DFT results

Calculations on a surface Cu atom (bonded to H and 8 Cu; level with the adsorbate-free surface's top heavy atom) beside reacted SiH3(NiPr2) (split into C6H16NSi (on Cu) and H (on Cu)) on clean Cu(100) surface (adsorption density 0.99 nm⁻²) with RPBE ΔSCF on r²SCAN+rVV10 geometries (remark: its lab check passed, but had no case like this; other products may be lower) yield an EB(Cu 2p3/2) (EF = 0, calibrated to one experimental line) of 932.69 eV and a Cu 2p3/2 binding energy shift relative to the substrate peak of -0.12 eV.